Simulation summary

GaAs [F-43m], As on Ga's site at the As core of the Lomer edge dislocation, Burgers vector 1/2⟨110⟩, line along ⟨110⟩, glide plane (001), core structure: 5/7 ring, one defect per 16.0 Å of line by HSE06 on r²SCAN geometries (remark: the same calculation in r2SCAN missed its lab check in Si; a lower bound; the crystal between the cell's cores is strongly sheared) => binding energy to the dislocation, positive if they attract, Fermi level 47% of the way up the gap, charge 0 at the core and +1 in the bulk 0.84 eV
germanium (Ge) [Fd$\bar{3}$m], Na interstitial at the 30° Shockley partial dislocation, Burgers vector 1/6⟨112⟩, line along ⟨110⟩, glide plane (111), core structure: glide set, with its core atoms paired along the line, one defect per 16.1 Å of line by DFT-r2SCAN (remark: this method missed its lab check in Si) => binding energy to the dislocation (positive = attractive) at a Fermi level 0.09 eV above the VBM 1.33 eV, binding energy to the dislocation (positive = attractive) at a Fermi level 0.23 eV above the VBM 1.33 eV
carborundum (SiC) [P6$_{3}$mc], C vacancy at the Si-type core of the Frank partial of vacancy character, 4H polytype, Burgers vector 1/4[0001], line along ⟨11-20⟩, fault plane (0001), lowest core structure found, one defect per 12.3 Å of line by HSE06 on r²SCAN geometries (remark: the same calculation in r2SCAN missed its lab check in Si; may include the metastable core's own relaxation) => binding energy to the dislocation (positive = attractive) at a Fermi level 0.59 eV above the VBM 1.80 eV, binding energy to the dislocation (positive = attractive) at a Fermi level 2.27 eV above the VBM 2.94 eV
InP [F-43m], Si on In's site at the P core of the Lomer edge dislocation, Burgers vector 1/2⟨110⟩, line along ⟨110⟩, glide plane (001), core structure: 5/7 ring, one defect per 16.7 Å of line by HSE06 on r²SCAN geometries (remark: the same calculation in r2SCAN missed its lab check in Si; includes the potential of a charged line, which depends on the cell; the crystal between the cell's cores is strongly sheared) => dislocation binding energy of the defect with charge +1, positive if attractive 0.84 eV
elemental silicon (Si) [Fd$\bar{3}$m], S substituting for Si at the 90° Shockley partial, Burgers vector 1/6⟨112⟩, line along ⟨110⟩, glide plane (111), core structure: glide set, with the double-period reconstruction, one defect per 15.4 Å of line by DFT-r2SCAN (remark: this method missed its lab check) => binding energy to the dislocation (positive = attractive) at a Fermi level 0.07 eV above the VBM 0.80 eV, binding energy to the dislocation (positive = attractive) at a Fermi level 0.59 eV above the VBM 1.48 eV
zinc monoselenide (ZnSe) [F$\bar{4}$3m], As substituting for Se at the Zn core of a 30° Shockley partial, Burgers vector 1/6⟨112⟩, line along ⟨110⟩, glide plane (111), core structure: glide set, unreconstructed, one defect per 16.0 Å of line by DFT-r2SCAN (remark: this method missed its lab check in Si; includes the potential of a charged line, which depends on the cell) => dislocation binding energy of the defect with charge -1, positive if attractive 0.68 eV
aluminium arsenide (AlAs) [F$\bar{4}$3m], Al-site As at the As core of the perfect 60° dislocation with a full lattice Burgers vector, Burgers vector 1/2⟨110⟩, line along ⟨110⟩, glide plane (111), core structure: glide set, with a 5/7 ring and a single period, one defect per 16.1 Å of line by DFT-r2SCAN (remark: this method missed its lab check in Si) => dislocation binding energy of the defect with charge 0, positive if attractive 0.84 eV
carbon (C) [Fd$\bar{3}$m], germanium on the carbon site at the undissociated 60° dislocation, Burgers vector 1/2⟨110⟩, line along ⟨110⟩, glide plane (111), core structure: glide set, with a 5/7 ring and its core atoms paired along the line, one defect per 10.1 Å of line by dielectric-dependent r²SCAN hybrid on r²SCAN geometries (remark: the same calculation in r2SCAN missed its lab check in Si) => dislocation binding energy of the defect with charge 0, positive if attractive 5.02 eV
gallium mononitride (GaN) [P6$_{3}$mc], Li_Ga at an (a+c)-type threading mixed dislocation, Burgers vector 1/3⟨11-23⟩, line along [0001], glide plane (1-100), lowest core structure found, one defect per 10.4 Å of line by DFT-r2SCAN (remark: this method missed its lab check in Si; may not be converged with the cell's size) => defect–dislocation binding energy at midgap E$_{F}$, q = 0 at the core and q = -2 in the bulk, positive for attraction 2.49 eV, dislocation binding energy of the defect with charge 0, positive if attractive 3.88 eV, dislocation binding energy of the defect with charge -1, positive if attractive 2.60 eV, dislocation binding energy of the defect with charge -2, positive if attractive 1.85 eV
GaP [F-43m], Ni on Ga's site at the P core of the perfect 60° dislocation, Burgers vector 1/2⟨110⟩, line along ⟨110⟩, glide plane (111), core structure: glide set, with a 5/7 ring and a single period, one defect per 15.4 Å of line by DFT-r2SCAN (remark: this method missed its lab check in Si) => dislocation binding energy of the defect with charge 0, positive if attractive 0.99 eV
zirconium (Zr) [P6$_{3}$/mmc], Fe_Zr at an edge ⟨a⟩ dislocation with a prismatic glide plane, Burgers vector 1/3⟨11-20⟩, line along [0001], glide plane (1-100), one defect per 10.2 Å of line by r²SCAN on PBEsol geometries (remark: this method missed its lab check in other metals) => defect–dislocation interaction energy, with attraction counted as positive 0.82 eV
zinc monoxide (ZnO) [P6$_{3}$mc], Hg_Zn at an a-type edge threading dislocation, Burgers vector 1/3⟨11-20⟩, line along [0001], glide plane (1-100), core structure: 8 ring, one defect per 10.4 Å of line by HSE06 on r²SCAN geometries (remark: the same calculation in r2SCAN missed its lab check in Si) => dislocation binding energy of the defect with charge 0, positive if attractive 0.93 eV
Au [Fm-3m], Ag on Au's site at the 1/2⟨110⟩ 60° dislocation, Burgers vector 1/2⟨110⟩, line along ⟨110⟩, glide plane (111), one defect per 8.7 Å of line by DFT-PBEsol (remark: the same calculation in r2SCAN missed its lab check in other metals; only the best place tried, as it's hardly bound or is repelled) => defect–dislocation interaction energy, with attraction counted as positive 0.01 eV
elemental tantalum (Ta) [Im$\bar{3}$m], substitutional Y (Ta site) at the 1/2⟨111⟩ dislocation of edge character, Burgers vector 1/2⟨111⟩, line along ⟨112⟩, glide plane (110), one defect per 8.0 Å of line by RPBE on PBEsol geometries (remark: the same calculation in r2SCAN missed its lab check) => defect–dislocation interaction energy, with attraction counted as positive 1.19 eV
aluminium antimonide (AlSb) [F$\bar{4}$3m], Zn_Al at the Al core of the 30° Shockley partial dislocation, Burgers vector 1/6⟨112⟩, line along ⟨110⟩, glide plane (111), core structure: glide set, with its core atoms paired along the line, one defect per 17.5 Å of line by DFT-r2SCAN (remark: this method missed its lab check in Si; includes the potential of a charged line, which depends on the cell) => binding energy to the dislocation (positive = attractive) at a Fermi level 0.14 eV above the VBM 0.91 eV, binding energy to the dislocation (positive = attractive) at a Fermi level 1 eV above the VBM -0.05 eV
cadmium(II) telluride (CdTe) [F$\bar{4}$3m], Cu_i at the Te core of the interstitial Frank partial dislocation, Burgers vector 1/3⟨111⟩, line along ⟨110⟩, fault plane (111), lowest core structure found, one defect per 18.5 Å of line by dielectric-dependent r²SCAN hybrid on r²SCAN geometries (remark: the same calculation in r2SCAN missed its lab check in Si; the clean core has a lower form, which was corrected for; the core shifts or is rebuilt, so it depends on the defects' spacing; includes the potential of a charged line, which depends on the cell) => dislocation binding energy of the defect with charge +1, positive if attractive 1.08 eV
metallic silver (Ag) [Fm$\bar{3}$m], substitutional Pt (Ag site) at the 1/2⟨110⟩ dislocation of edge character, Burgers vector 1/2⟨110⟩, line along ⟨112⟩, glide plane (111), one defect per 9.9 Å of line by DFT-PBEsol (remark: the same calculation in r2SCAN missed its lab check) => defect–dislocation interaction energy, with attraction counted as positive 0.04 eV
aluminium nitride (AlN) [P6$_{3}$mc], Mg interstitial at an a-type TED, Burgers vector 1/3⟨11-20⟩, line along [0001], glide plane (1-100), core structure: 4 ring, one defect per 10.0 Å of line by HSE06 on r²SCAN geometries (remark: the same calculation in r2SCAN missed its lab check in Si; the clean core has a lower form, which was corrected for; the core shifts or is rebuilt, so it depends on the defects' spacing) => defect–dislocation binding energy at midgap E$_{F}$, q = 0 at the core and q = +2 in the bulk, positive for attraction 4.58 eV, dislocation binding energy of the defect with charge +2, positive if attractive 3.30 eV, dislocation binding energy of the defect with charge 0, positive if attractive 8.33 eV, dislocation binding energy of the defect with charge -1, positive if attractive 10.46 eV
gallium(III) antimonide (GaSb) [F$\bar{4}$3m], B_Ga at the Ga core of the 90° Shockley partial dislocation, Burgers vector 1/6⟨112⟩, line along ⟨110⟩, glide plane (111), core structure: glide set, with the double-period reconstruction, one defect per 17.3 Å of line by dielectric-dependent r²SCAN hybrid on r²SCAN geometries (remark: the same calculation in r2SCAN missed its lab check in Si; an electronic state is unsure) => dislocation binding energy of the defect with charge 0, positive if attractive 0.45 eV
Nb [Im-3m], interstitial O at the 1/2⟨111⟩ screw dislocation, Burgers vector 1/2⟨111⟩, line along ⟨111⟩, one defect per 8.5 Å of line by DFT-PBEsol (remark: the same calculation in r2SCAN missed its lab check in other metals) => defect–dislocation interaction energy, with attraction counted as positive 0.11 eV
zinc monosulfide (ZnS) [F$\bar{4}$3m], Cu substituting for Zn at the S core of a 30° Shockley partial, Burgers vector 1/6⟨112⟩, line along ⟨110⟩, glide plane (111), core structure: glide set, unreconstructed, one defect per 15.2 Å of line by DFT-r2SCAN (remark: this method missed its lab check in Si; includes the potential of a charged line, which depends on the cell) => binding energy to the dislocation (positive = attractive) at a Fermi level 0.99 eV above the VBM 0.23 eV, binding energy to the dislocation (positive = attractive) at a Fermi level 2.47 eV above the VBM -0.30 eV